Computed values

Q: What does PET-OMAD-S+D3(BJ) (machine-learned potential) give for CdHgBr2I2 (P-4m2)?
A: The lowest optical phonon at the zone centre (negative if imaginary) is 14.75 cm⁻¹.

Q: What does GFN1-xTB (tight binding) give for In6PN5 (P31m)?
A: The lowest optical phonon at the zone centre (negative if imaginary) is 61.56 cm⁻¹.

Task: estimate the LDA result for ordered Ge0.75Si0.25 (P-4m2) (-3% equibiaxial strain in (100), other strain components zero).
Answer: lowest optical phonon at the zone centre (negative if imaginary) 76.27 cm⁻¹

Task: estimate the r2SCAN result for Co2Pd (P-3m1).
Answer: lowest optical phonon at the zone centre (negative if imaginary) 88.45 cm⁻¹

Task: estimate the PET-OMat-S (machine-learned potential) result for NbWCN (Pmm2) ((010) plane strained biaxially by -1.5%).
Answer: lowest optical phonon at the zone centre (negative if imaginary) 203.1 cm⁻¹

Task: estimate the PBE result for Al3P2As (Imm2).
Answer: lowest optical phonon at the zone centre (negative if imaginary) 113.5 cm⁻¹

Task: estimate the PBE result for K3Cl2Br (P-3m1) ((0001) plane strained biaxially by +2%).
Answer: lowest optical phonon at the zone centre (negative if imaginary) 75.44 cm⁻¹

Q: What does SevenNet-0 (machine-learned potential) give for MgZnIn4N4F4 (F-43m)?
A: The lowest optical phonon at the zone centre (negative if imaginary) is 13.30 cm⁻¹.

Task: estimate the PET-OMAD-S (machine-learned potential) result for half-Heusler TiPtGe (F-43m) (uniaxial [001] strain of +1.6%).
Answer: lowest optical phonon at the zone centre (negative if imaginary) 196.1 cm⁻¹

Task: estimate the CHGNet 0.3.0 (machine-learned potential) result for Ge3Si5 (Cmm2) (at 4 GPa).
Answer: lowest optical phonon at the zone centre (negative if imaginary) 66.08 cm⁻¹

Q: What does r2SCAN give for AlB2-type tantalum diboride?
A: The lowest optical phonon at the zone centre (negative if imaginary) is 407.2 cm⁻¹.

Task: estimate the r2SCAN+D3(BJ) result for 1T-platinum diselenide ((0001) plane strained biaxially by +3%).
Answer: lowest optical phonon at the zone centre (negative if imaginary) 166.6 cm⁻¹

Q: What does optB88-vdW give for PdTe2 (P-3m1) (+2.25% shear strain between [1-100] and [0001])?
A: The lowest optical phonon at the zone centre (negative if imaginary) is 53.79 cm⁻¹.

Q: What does PBE+D3(BJ) give for Pb2CGe (P3m1)?
A: The lowest optical phonon at the zone centre (negative if imaginary) is 25.98 cm⁻¹.

Task: estimate the PBEsol result for a 2D sheet of Bi2Te2Se.
Answer: lowest optical phonon at the zone centre (negative if imaginary) 38.10 cm⁻¹

Q: What does AM05 give for antifluorite magnesium germanide (Fm-3m)?
A: The lowest optical phonon at the zone centre (negative if imaginary) is 215.5 cm⁻¹.